Simulation summary

| Compound | Symmetry | Case | Functional | Remark | Result |
|---|---|---|---|---|---|
| (Zn, Si)-codoped w-AlN with Zn on 8.33% and Si on 8.33% of cation sites | - | film orientation (0001), -3% biaxial strain, Al₄₀Zn₄Si₄N₄₈ simulation cell, one quasi-random structure | r2SCAN+rVV10 | - | cell volume normalised by the number of cation sites 19.85 Å3; axial ratio 1.685; average internal parameter u 0.3724; σ_in-plane, mean (+ tensile, − compressive) -16.0 GPa |
| gaseous Hf(OMe)4 | - | name: tetramethoxohafnium | PBE0-D3(BJ)//ωB97X-D3(BJ) | not checked against measurements | ionisation energy (vertical) 9.04 eV; IP_ad 8.94 eV |
| Si | - | complex of substitutional Ge and interstitial Si (Ge(Si)–Siᵢ), charge +1, spin 1/2, about Cs symmetry, nucleus: Si with 4 Si at 2.35 to 2.38 Å, 3.06 Å from the atom with the most spin, mean of 2 alike | r2SCAN on HSE06 geometries | this charge is never the stable one; the isotropic part lacks core polarization | isotropic HFCC of ²⁹Si -17.2 MHz; b(²⁹Si) (A∥ = a + 2b) -1.63 MHz |
| amorphous mixed oxide of indium, gallium and zinc in the atomic proportions 1:4:1 | - | O atom (neighbours Ga at 1.89 Å (which has 4 O), Ga at 1.98 Å (4 O), Ga at 1.98 Å (4 O), In at 2.57 Å (5 O); 2.51 Å from the defect) at an O vacancy (charge +2; the missing O was bonded to 2 In and 1 Ga; nearest metals Ga at 2.2 Å, In at 2.5 Å, In at 2.6 Å, Ga at 3.1 Å and In at 3.4 Å) | r2SCAN meta-GGA | such values missed their lab check; a learned potential made the glass | ¹⁷O quadrupolar coupling constant C_Q 3.52 MHz; EFG tensor asymmetry 0.50 |
| gas-phase dissociative electron attachment e⁻ + IrMeF → IrF⁻ + CH3 | - | - | CCSD(T)//ωB97X-D3(BJ) | not checked against measurements; a ground state's spin is unsure | E_th (thermochemical, 0 K) 1.00 eV |
| bixbyite In2O3 | Ia-3 | vacancy of In, on the In site with 6 O neighbours at a mean 2.19 Å, net spin 3 μB at charge +2 and 2 μB at charge +1 | HISS | the same atoms are lower as another defect; the spin is unsure; such values missed their lab check | photoluminescence linewidth at 0 K for recombination of a conduction-band electron with the defect in charge state +2 0.50 eV |
| isolated system of one neutral gallium atom and one neutral niobium atom | - | most stable electronic state found, E = 0 for the dissociated atoms | scalar-relativistic PBE0 | not checked against measurements | two-body interaction energy at 2.2 Å separation -1.217 eV; two-body interaction energy at 2.4 Å separation -1.843 eV |
| Ir(EtCp)(chd) adsorbed on Ir(211) precovered with 7.7 O per nm² | - | 1.82 nm² cell, chd: 1,3-cyclohexadiene | optB88-vdW//rev-vdW-DF2 | the same calculation in rev-vdW-DF2 missed its lab check on clean surfaces | adsorbate binding energy (negative = attractive) -2.18 eV |